Calculated properties

Within HSE, a Br substitutional on S (BrS) (site 2 of 3) in monoclinic Ba<sub>2</sub>Sn<sub>3</sub>S<sub>8</sub> (No. 12) (1/16 substitution) is found to have a calculated widest DOS gap near the Fermi level E<sub>F</sub> of 1.624 eV and a calculated HOMO-LUMO gap of 0.000 eV.
Within HSE06+D3, Ta2NbVS10 (Pm) is found to have a mass per unit volume of 3.498 g/cm^3, an average nearest-neighbor distance of 2.205 Å, a lattice parameter a of 6.164 Å, a lattice parameter b of 4.473 Å, a c lattice constant of 14.23 Å and a cell angle beta (conventional cell) of 90.27 degrees.
Within r²SCAN, Te substituting for Cl in Cs2MgMnCl6 (I4/mmm) (1 in 18) (remark: doubtful: the run may have ended in a false, metastable or unconverged electronic or spin state) is found to have a lattice parameter a of 7.234 Å, a c lattice constant of 10.41 Å, an average bond length at the dopant site (2 nearest neighbors) of 2.824 Å and a per-atom volume change ΔV/V<sub>0</sub> of 3.029 %.
Within SevenNet-l3i5 (machine-learned potential), monoclinic Na<sub>6</sub>H<sub>2</sub>ClF<sub>3</sub> (No. 8) is found to have a S-wave velocity of the polycrystalline material of 3.009 km/s and a Θ<sub>D</sub> (elastic) of 402.0 K.
a (100)-oriented CaTaNO2 surface (I4/mcm) (8.1-Å-thick slab) was studied in GGA-PBEsol, where its electron affinity (EA) equals 3.44 eV.
Within TM, an Au substitutional on Ti (AuTi) in tetragonal TiPt<sub>8</sub> (No. 139) (doped with 20% gold) is found to have a density of states within about 0.4 eV of the Fermi energy of 0.956 states/eV per atom.
The (110) surface of Ge5Si (C2/m) (7.6 Å film, hydrogen-capped) was studied in DFT-LDA, where its valence band maximum below the vacuum level equals 4.93 eV.
Rb2PdPtO4 (Amm2, No. 38) was studied in GGA-PBEsol, where its volume equals 21.4 Å³/atom.
Within r2SCAN+D3(BJ), monoclinic ordered Zr<sub>0.5</sub>Ti<sub>0.5</sub>Se<sub>1.5</sub>Te<sub>0.5</sub> (No. 6) is found to have a density of states within about 0.4 eV of the Fermi energy of 0.293 states/eV per atom.
monoclinic TaVPt<sub>2</sub> (No. 12) was studied in HSEsol, where its volume equals 14.7 Å³/atom.
A Pb substitutional on Al (PbAl) in Ta<sub>2</sub>AlC MAX phase (No. 194) (1/8 substitution) was studied in mTASK, where its density of states within about 0.4 eV of the Fermi energy equals 0.296 states/eV per atom.
An In substitutional on Al (InAl) in a sheet of MgAl<sub>2</sub>Se<sub>4</sub> (1/8 substitution) was studied in mBEEF, where its electron affinity (EA) equals 3.80 eV.
Within HSE, the (110) surface of tetragonal Ta<sub>2</sub>Nb<sub>2</sub>Ru (No. 139) (film thickness 6.8 Å) is found to have an E<sub>vac</sub> − E<sub>F</sub> of 4.54 eV.
Within rVV10, As substituting for Se (next to 3 Hf) in Hf2ZrS4Se2 (P3m1) (1 in 8) is found to have a substitutional energy of 2.08 eV.
Within rMS-RPBEl, a Sn substitutional on Hf (SnHf) in monoclinic HfTe<sub>3</sub> (No. 11) (doped with 25% tin) is found to have a density of states within about 0.4 eV of the Fermi energy of 0.460 states/eV per atom.
Within HSE, rhombohedral CdSnCl<sub>6</sub> (No. 148) is found to have a lattice parameter a of 6.378 Å, a c lattice constant of 17.39 Å, a mass per unit volume of 3.608 g/cm^3, an average nearest-neighbor distance of 2.477 Å and a minimum distance between any two atoms of 2.450 Å.
Within HSE, the (100) surface of tetragonal Nb<sub>3</sub>Al<sub>2</sub> (No. 127) (film thickness 7.0 Å) is found to have a density of states within about 0.2 eV of the Fermi energy of 0.634 states/eV per atom.
Within r²SCAN, the (110) surface of Ir3PtAl4 (P4/mmm) (4.1 Å film) is found to have an average nearest-neighbor distance of 2.591 Å, a film thickness (nucleus to nucleus) of 2.081 Å and a minimum distance between any two atoms of 2.569 Å.
A neutral Rb vacancy in RbNaO (P4/nmm) (24-atom cell) was studied in GGA-PBEsol, where its calculated widest DOS gap near the Fermi level E<sub>F</sub> equals 2.214 eV and its calculated HOMO-LUMO gap equals 0.000 eV.
A neutral Ga vacancy (next to 4 Sb) in In3Ga2P2Sb3 (Cm) (30-atom cell, from the pure elements) was studied in r²SCAN (remark: doubtful), where its E<sub>form</sub> equals 2.07 eV.
Within DFT-LDA, the (101) surface of Ag3Te2 (P-421m) (8.3 Å film) is found to have an E<sub>vac</sub> − E<sub>F</sub> of 5.37 eV.
YCuBi2 (P4/nmm, No. 129) was studied in GGA-PBEsol, where its volume equals 23.8 Å³/atom.
Within GGA-PBEsol, a neutral Mo-on-V antisite (next to 8 Mo and 6 V) in V3Mo2Pd (P4/mmm) (24-atom cell) is found to have a density of states within about 0.4 eV of the Fermi energy of 1.012 states/eV per atom.
The (001) surface of NbSn2 (I4/mmm) (18.5 Å film) was studied in PET-OMat-S (machine-learned potential), where its E<sub>surf</sub> equals 0.82 J/m².